Al2 Co1 O8 S1 (Cmmm, #65), (001) plane strained biaxially by +1.6% by GGA-PBEsol => DOS near E_F (about ±0.4 eV) 0.259 states/eV per atom, near-E_F spin polarization -58.54 %, largest local magnetic moment (spin contribution) 0.663 Bohr magnetons, average in-plane stress (tensile positive) 6.047 GPa